Simulation summary

Formula & System & Functional & Remark & log₁₀ of uptake rate on TiN(100) over Si3N4 (lower limit, 150 °C) & log₁₀ of uptake rate on TiN(100) over Si3N4 (lower limit, 250 °C) & log₁₀ of uptake rate on TiN(100) over Si3N4 (lower limit, 350 °C) & Upper limit of log10 of the uptake rate on TiN(100) over that on Si3N4 at 150 °C & Upper limit of log10 of the uptake rate on TiN(100) over that on Si3N4 at 250 °C & Upper limit of log10 of the uptake rate on TiN(100) over that on Si3N4 at 350 °C \\
\hline
clean TiN(100) slab versus an a-Si3N4 slab with mixed termination (4.3 NH2 + 4.3 NH per nm²) & initial uptake of tricarbonyl(trimethylenemethane)ruthenium after the inhibitor hexafluoroacetylacetone (enol) (100 Pa; a layer with a one-molecule gap in each cell wherever it stays), gas-phase precursor at a pressure of 10 Pa & transition-state theory on rev-vdW-DF2//r2SCAN+rVV10 (no better than guessing on published processes) & this method missed its lab check on sticking probabilities; first steps on ideal surfaces, not a film's selectivity; one patch of a glass that a learned potential made; the limits are for a further step that takes 1 s or no time; the slab has a lower form; this approach missed its lab check on selectivity; uptake on Si3N4 may be too low; uptake on TiN(100) is rough & -17.6 & -16.7 & -16.1 & -6.2 & -2.9 & -1.5 \\